DFT results

AlLiS2 (P3m1)
functional: hybrid DFT (HSE06)
electron band mass: 0.54 m₀

ordered GaP0.4As0.6 (C2)
functional: DFT (LDA)
electron band mass: 0.05 m₀

Pd4Zr3As4 (I-42m)
functional: DFT-PBEsol
electron band mass: 0.40 m₀

scheelite NbLuO4 (I4_1/a)
functional: DFT (LDA)
electron band mass: 2.02 m₀

BaSrPBr (R3m)
functional: DFT-PBEsol
electron band mass: 0.59 m₀

Al2STe2 (Imm2)
functional: HISS
electron band mass: 0.35 m₀

SnIn4O8 (C2/m)
functional: DFT (LDA)
electron band mass: 0.19 m₀

NiScAs (F-43m)
functional: HLE17
remark: doubtful
electron band mass: 0.98 m₀

CdAsS2Br (C2/m)
functional: AM05
electron band mass: 0.36 m₀

RhRbO2 (R-3m)
functional: DFT (r2SCAN)
remark: doubtful: two programs disagree under PBEsol
electron band mass: 1.82 m₀

GaAlSe3 (Cc)
functional: DFT (LDA)
electron band mass: 0.37 m₀

ScIn5N6 (P31m)
functional: DFT-PBEsol
electron band mass: 0.13 m₀

Sr5Sb2OTe (P4/mmm)
functional: DFT (r2SCAN)
electron band mass: 0.26 m₀

TaNa2CsS4 (I-42m)
functional: DFT-PBEsol
electron band mass: 1.02 m₀

GaHg2CuTe4 (I-42m)
functional: TASK
electron band mass: 0.04 m₀

AuCa2P (Fm-3m)
functional: M11-L
electron band mass: 0.27 m₀

InNaBr4 (I-4)
functional: WC
electron band mass: 1.14 m₀

Li2GeO3 (P2_12_12_1)
functional: DFT (r2SCAN)
electron band mass: 0.50 m₀

K3HF2 (Immm)
functional: DFT (r2SCAN)
electron band mass: 1.04 m₀

ordered In0.2Al0.8Sb (I-4)
functional: DFT-PBEsol
remark: doubtful
electron band mass: 0.16 m₀

ZnSiO3 (P-1)
functional: DFT-PBEsol
electron band mass: 0.42 m₀

Rb2TeO4 (I4/mmm)
functional: r2SCAN+D3(BJ)
electron band mass: 0.71 m₀

AlLaS2 (Pmn2_1)
functional: PBEsol+D3
electron band mass: 0.70 m₀

Cs4Na2PAs (P-6m2)
functional: DFT-PBEsol
electron band mass: 0.16 m₀

Ca2BaCs2Se4 (C2/m)
functional: r2SCAN+D3(BJ)
electron band mass: 0.32 m₀

ZnPbBe2Te4 (P3m1)
functional: DFT (LDA)
electron band mass: 0.49 m₀

CdScTlF6 (P312)
functional: mBEEF
electron band mass: 0.76 m₀

Ge2Sn3S4Se6 (P3m1)
functional: HSE06+D3(BJ)
electron band mass: 0.42 m₀

ZnHgS2 (Pmn21)
functional: AM05
electron band mass: 0.12 m₀

SnGe2SiTe8 (P-4)
functional: hybrid DFT (HSE06)
remark: doubtful: it relaxed to a cell whose proportions differ from the given one's by over 8%
electron band mass: 0.57 m₀

Al5InP3Sb3 (P3m1)
functional: hybrid DFT (HSE06)
electron band mass: 0.16 m₀

Zr3Se3S2Te (P1)
functional: DFT (r2SCAN)
remark: doubtful
electron band mass: 0.53 m₀